HSE06 gives Sc2BiGaO [P4/mmm] (remark: doubtful: the cell and its end members may not have kept one structure) a ΔH_mix relative to Sc3GaO (Pm-3m) and Bi3GaO (Pm-3m) of -3.662 meV per atom.